Computed values

Pt(111) with 0.9 Cl per nm² on its terrace, etch step *PtCl + *Cl → PtCl2(g) (the Pt is an adatom, and takes Cl from the terrace), 1.07 nm² cell by r²SCAN+rVV10 (remark: its electronic state is in doubt; the saddle may be that of another motion) => r(Pt-Cl) at the TS, bond formed 3.84 Å, Pt–Cl distance at the saddle point, shorter of two bonds broken by the reaction 3.23 Å, Pt-Cl distance at the transition state, a bond that the reaction breaks, longer of two 3.26 Å, minimum possible magnitude of the TS imaginary frequency 44 1/cm